When a free-standing (111) film of 5 cation layers cut from non-polar orthorhombic (Pbcn) HfO2 (indexed on a 4.9 × 5.7 × 5.2 Å cell, in-plane lattice relaxed, with areas as cut, bare) is calculated with r2SCAN+rVV10 (remark: not checked against measurements), the energy of the parent bulk crystal relative to the bulk monoclinic (P21/c) phase is 120.4 meV per cation. We ran r2SCAN+rVV10 on a free-standing (011) slab of polar orthorhombic (Pca21) ZrO$_{2}$ with 8 cation layers (bulk P ∥ c, 1×2 cell, 1 × [F⁻(ads) on the +P face, substitutional F_O on the −P face] per 76 Å² cell) (remark: not checked against measurements) and found that its energy of the parent bulk crystal relative to the bulk monoclinic (P21/c) phase is 34.8 meV per cation. When a free-standing (001) film of 6 cation layers cut from polar orthorhombic (Pca21) Hf0.5Zr0.5O2 (polar axis c, Hf and Zr in alternate planes, 1×2 cell, with 3 × (OH⁻ added on the positive face and H⁺ added on the negative face) per 53 Å² cell) is calculated with r2SCAN+rVV10 (remark: not checked against measurements), the energy of the parent bulk crystal relative to the bulk monoclinic (P21/c) phase is 39.3 meV per cation.